Computed values

According to r²SCAN ΔSCF on r²SCAN+rVV10 geometries, an O atom (bonded to H and O, and to Zn of the surface; donating an H bond to O; one of 2 alike) of intact adsorbed H2O2 on hydroxylated w-ZnO(0001) with a bridging OH coverage of 5.6 nm⁻² (0.92 nm⁻² coverage) (remark: not checked against measurements; the slab has an unscreened polarization field; at best metastable, as a reacted form is lower; a bond of the surface opens) has an initial-state effect on the oxygen 1s binding-energy shift with respect to O bound to H and O in gas-phase H₂O₂ of -2.10 eV.
According to PBEsol ΔSCF on HSE06 geometries, an O atom (bonded to 3 Al at 1.77 to 1.82 Å; 2.3 Å from the defect's centre; 2.8 Å into the amorphous Al2O3 from the interface) at an O vacancy (charge +1; spin moment 1 μB; 4.4 Å into the amorphous Al2O3 from the interface) in a stack of a-Al₂O₃/(2̄01) β-Ga₂O₃ heterostructure (remark: atoms' shifts narrowly missed their lab check; one small model of the interface; the glass has partly ordered) has an initial-state part of the defect-induced O 1s BE shift (same atom, with vs. without the defect) of 1.16 eV and a final-state term of ΔE_B(O 1s) relative to the same atom in the defect-free model of -0.27 eV.
At the r²SCAN ΔSCF on r²SCAN+rVV10 geometries level, an O atom (bonded to Ru; one of 2 alike) of intact adsorbed RuO4 on bare anatase TiO2(101) (coverage 0.86 per nm²) (remark: not checked against measurements) shows an initial-state contribution to the oxygen 1s chemical shift from oxygen bonded to ruthenium in RuO₄ vapour of 0.82 eV.
At the r²SCAN ΔSCF on r²SCAN+rVV10 geometries level, an O atom (in AlClHO; bonded to H and Al; accepting an H bond from O) of the adsorbed product of the step O-AlMeCl* + H2O → O-AlCl(OH)* + CH4 (earlier: AlMe2Cl monomer binds at O-H and loses Me as CH4) on La₂O₃(0001) (hexagonal, hydroxylated, 10.0 OH/nm²) (0.83 nm⁻² coverage) (remark: not checked against measurements; one of several forms of this termination; the surface is metastable, as it has a lower form; the product may have lower forms) shows an O 1s binding-energy shift excluding final-state relaxation, relative to O coordinated to 2 H in gaseous H₂O of -1.96 eV.